Calculated properties

Within PET-OMat-S (machine-learned potential), the TiCrP (10-10) surface in P-62m, no. 189 (16.6 Å film) is found to have a surface energy of 2.4 J/m2.

the NbMo (100) surface in P2/m, no. 10 (9.3 Å film) was studied in r2SCAN (remark: doubtful: it includes the strain energy of another functional's geometry), where its surface energy equals 2.9 J/m2.

the magnesium metagermanate (001) surface in C2/m, no. 12 (17.2 Å film) was studied in r2SCAN (remark: doubtful: it includes the strain energy of another functional's geometry), where its surface energy equals 1.5 J/m2.

the CoCu2 (100) surface in I4/mmm, no. 139 (6.1 Å film) was studied in PBEsol, where its surface energy equals 2.1 J/m2.